crystal  symmetry  functional  result
Cu6Au2Al  C2/m  r²SCAN  mean imaginary dielectric constant ε₂ due to interband transitions at wavelengths of 800 to 2500 nm 32
AgCuIn2Te2Se2  C2  r²SCAN+rVV10  average Bader charge of Ag 0.22 e; average Bader charge of Cu 0.33 e; average Bader charge of In 0.96 e; average Bader charge of Te -0.49 e; average Bader charge of Se -0.75 e
BiCuF6  C2/m  r²SCAN+rVV10  effective mass of conduction electrons along a direction inclined 2° to the reciprocal lattice vector a* 7.4 m0; effective electron mass at 2° to the c direction 11 m0; effective electron mass in the b direction 14 m0
CaScO(BO3)  Pnma  r²SCAN  hole mass along the a-axis 2.1 m0; hole mass parallel to the c-axis 4.0 m0; b-axis hole effective mass 6.2 m0
SmMoO4  C2/c  r²SCAN+U  total mag. moment w/o 4f contribution 0.00 μB per formula unit
Ca4InGa2  R-3m  r²SCAN  imaginary part of the interband dielectric function at 3 eV 6.5; imaginary part of the interband dielectric function at 5 eV 4.2
Cr2NiRh5  I4/mmm  r²SCAN  first-neighbor distance r(Cr–Rh) 2.65 angstrom; first-neighbor distance r(Ni–Rh) 2.65 angstrom; nearest-neighbour Rh–Rh distance 2.65 angstrom
CsZn3F9  P6/mmm  r²SCAN  average Bader charge of Cs 0.94 e; average Bader charge of Zn 1.71 e; average Bader charge of F -0.68 e
pyrite-type MgSe2  Pa-3  r²SCAN  density-of-states mass of conduction electrons 3.1 m0; N_c at 300 K 1.4e+20 cm⁻³; energy separation to the next conduction band 0.17 eV; m_h* 0.86 m0; effective hole mass for density of states calculations 3.9 m0; effective density of states in the valence band at 300 K 1.9e+20 cm⁻³
U5Ge4  P63/mcm  r²SCAN  maximum ρλ over the transport axes 57.2 ×10⁻¹⁶ Ω m²; transport spin polarization P_t -25 %
CsXeF7 (cesium heptafluoroxenate)  P213  r²SCAN  average Bader charge of Cs 0.96 e; average Bader charge of Xe 3.24 e; average Bader charge of F -0.60 e
HfPd3Au2  Cmmm  r²SCAN  electronic density of states at the Fermi level N(E_F) 0.30 per eV per atom